Calculated properties

* cubic PdCuAl2 in Fm-3m, Co_Pd defect, 1 in every 8 substituted: r2SCAN unit cell dimension a 5.986 angstrom, average bond length at the dopant site (8 nearest neighbors) 2.508 angstrom, change in cell volume per atom -1.421 %
* Ti3Pd5 in P4/mmm: vdW-DF-cx density of states within about 0.4 eV of the Fermi energy 0.798 states/eV per atom
* rhombohedral Ta2Mo3 in R-3m, (0001) facet, 9.3 Å thick film: HSE06 density of states within about 0.2 eV of the Fermi energy 0.820 states/eV per atom
* rhombohedral NaLuSe2 in R-3m, (11-20) facet, 6.0 Å thick film: TASK ionization potential 4.59 eV
* monoclinic In2GaSb3 in P2_1, neutral V_In defect (site 2 of 2), supercell size: 24 atoms, reference: pure elements: PBEsol (remark: doubtful) ΔEf 2.13 eV
* trigonal Sn2Pt3S3Se7 in P3m1, neutral V_Se defect (site 4 of 7), 45 atoms per supercell: HSE06 density of states within about 0.4 eV of the Fermi energy 0.159 states/eV per atom
* rhombohedral LaGe3 in R-3m, Si_Ge defect (12-fold site), 11.1% Si substitution: r2SCAN+D3(BJ) density of states within about 0.4 eV of the Fermi energy 0.390 states/eV per atom
* trigonal LaPdTl in P31m, Ge_Tl defect, 1 in every 9 substituted: r2SCAN+rVV10 density of states within about 0.4 eV of the Fermi energy 0.570 states/eV per atom
* tetragonal TiTa3Co8 in P-4m2: PBEsol+DMFT largest paramagnetic-state d-shell local moment at long times 0.292 μB, largest instantaneous d-shell moment m_inst 1.621 μB
* rhombohedral Sc4Ag2ZnAl in R-3m, neutral Ag_Zn defect, supercell size: 32 atoms, reference: pure elements: SCAN+rVV10 (remark: doubtful: it includes the strain energy of another functional's geometry) ΔEf 0.12 eV
* trigonal SrMgAu2Ga2 in P-3m1, (10-10) facet, 11.6 Å thick film: LDA (remark: doubtful) density of states within about 0.2 eV of the Fermi energy 0.491 states/eV per atom
* monoclinic CaY3Bi4 in P2/c: HSEsol density of states within about 0.4 eV of the Fermi energy 0.339 states/eV per atom
* trigonal Y3AsS2 in P-3m1, (11-20) facet, 3.9 Å thick film: r2SCAN electron work function 2.72 eV
* orthorhombic Ca2AlSi in Amm2: r2SCAN+D3(BJ)-ATM ΔHf -0.48 eV atom⁻¹
* triclinic BiI2Br in P1: WC (remark: doubtful: it includes the strain energy of another functional's geometry) alloy formation enthalpy from the R-3 parent compounds BiBr3 and BiI3 2.753 meV/atom
* rhombohedral Mg6In8Ga in R-3: LDA density of states within about 0.4 eV of the Fermi energy 0.417 states/eV per atom
* trigonal ScIn3Ga2N6 in P3m1: MGGAC calculated maximum bandgap in the neighbourhood of the Fermi energy 1.238 eV, calculated E_gap (HOMO-LUMO) 1.238 eV
* trigonal Mn2SnF6 in P-31m: PBEsol total magnetic moment per atom 1.11 Bohr magnetons per atom
* Ta4AlC3 MAX phase, Fe_Ta defect (3-fold site), 4.17% Fe substitution: MVS density of states within about 0.4 eV of the Fermi energy 0.294 states/eV per atom
* orthorhombic Mg2SiO4 in Cmc2_1, Ti_Si defect, 1 in every 10 substituted: HSE06 calculated maximum bandgap in the neighbourhood of the Fermi energy 4.596 eV, calculated E_gap (HOMO-LUMO) 4.596 eV [observed: undoped Mg2SiO4 (forsterite, Pnma): band gap = 8.7 eV (300 K, normal-incidence specular reflectance)]
* orthorhombic Ca4PdN2 in Cmcm: MS-B86bl (remark: doubtful: it includes the strain energy of another functional's geometry) ΔHf -0.55 eV atom⁻¹
* monoclinic AgCrTiS4 in P2, neutral Cr_Ti defect (site 1 of 2), 28 atoms per supercell: PBEsol+DMFT largest paramagnetic-state d-shell local moment at long times 3.028 μB, largest instantaneous d-shell moment m_inst 3.270 μB
* SrPd12 in Immm, neutral Pd vacancy (site 1 of 3), 26-atom cell, Pd-rich: HSE06 (remark: doubtful: it includes the strain energy of another functional's geometry) ΔEf 1.23 eV
* monoclinic ZrSn2S4Se2 in C2/m, ultrathin sheet, 1-layer: HSE06+D3 ionization potential 6.87 eV